{"compound": "monoclinic SiSn", "space_group": "Cm, monoclinic", "system": "neutral Sn monovacancy (V_Sn) (site 5 of 5), 30-atom supercell", "method": "r²SCAN+rVV10", "density of states within about 0.4 eV of the Fermi level [states/eV per atom]": 0.184}
{"compound": "MnNi2Ge2", "space_group": "Cmcm", "system": "(001) surface, 4.8 Å film", "method": "LDA", "remark": "doubtful", "density of states within about 0.2 eV of the Fermi level [states/eV per atom]": 1.450}
{"compound": "fcc Au", "system": "(111) surface plane, t_film = 11.8 Å", "method": "PBE", "remark": "doubtful: it includes the strain energy of another functional's geometry", "surface energy [J/m2]": 0.55, "observed": "Au (fcc, Fm-3m): mean surface energy = 1.4 J/m²"}
{"compound": "Zr2MoW3N6", "space_group": "Cm", "method": "PET-MAD-S 1.6 (machine-learned potential)", "shear modulus (Hill average) [GPa]": 157.2, "Young's modulus (Hill average) [GPa]": 397.8, "highest zone-centre vibration of the computed cell [cm⁻¹]": 550.7, "energy of mixing from ZrMo2N3 and ZrW2N3 in the Cmc21 structure [meV/atom]": 0.271, "Poisson's ratio (Hill average)": 0.266, "longitudinal speed of sound in a polycrystal [km/s]": 6.483}
{"compound": "rhombohedral KYS2 (potassium yttrium sulfide)", "space_group": "R-3m, rhombohedral", "system": "(11-20) surface plane, t_film = 6.1 Å", "method": "HSE06", "electron affinity [eV]": 2.04}
{"compound": "trigonal CoNi2Si6 (cobalt nickel silicide)", "space_group": "P-3m1, trigonal", "system": "substitutional As impurity at the Si site (As_Si) (next to 3 Co, 1 Ni and 6 Si), substitution level 1/24", "method": "PBEsol", "density of states within about 0.4 eV of the Fermi level [states/eV per atom]": 0.234}
{"compound": "orthorhombic SrCaSi (strontium calcium silicide)", "space_group": "Pnma, orthorhombic", "system": "(010) surface plane, t_film = 9.8 Å", "method": "HSE06@PBE", "calculated smallest direct gap [eV]": 0.717}
{"compound": "MnPtSb", "space_group": "F-43m", "system": "(110) surface, 4.4 Å film", "method": "PBEsol", "remark": "doubtful: it includes the strain energy of another functional's geometry", "surface energy [J/m2]": 1.32}
{"compound": "monoclinic TiPdSi2 (titanium palladium silicide)", "space_group": "P2_1/m, monoclinic", "system": "(010) surface plane, t_film = 7.1 Å", "method": "PBE", "surface energy [J/m2]": 1.35}
{"compound": "Al2PbGeI2", "space_group": "P3m1", "system": "sheet, 2 layers", "method": "PBE+D3", "density of states within about 0.2 eV of the Fermi level [states/eV per atom]": 0.348}
{"compound": "hexagonal ScP (scandium phosphide)", "space_group": "P6_3/mmc, hexagonal", "system": "(11-20) surface plane, t_film = 9.2 Å", "method": "PBEsol", "work function [eV]": 4.24}
{"compound": "trigonal MgZnTe2 (magnesium zinc telluride)", "space_group": "P3m1, trigonal", "system": "(11-20) surface plane, t_film = 6.6 Å", "method": "r2SCAN", "electron affinity [eV]": 3.17}